r2SCAN meta-GGA predicts that ordered CdSe0.625Te0.375 [P3m1] has a lattice parameter along the a axis of 4.451 angstrom and a lattice constant c of 29.07 angstrom.
r2SCAN meta-GGA predicts that the Sc_Ta defect in Mo2W3Ta2 [C2/m] (12.5% Sc substitution) has a lattice parameter along the a axis of 9.624 angstrom, a lattice constant b of 4.512 angstrom, a lattice constant c of 5.310 angstrom, a mean distance between the dopant and its 14 nearest neighbours of 2.966 angstrom and a relative change in mean atomic volume of 0.345 %.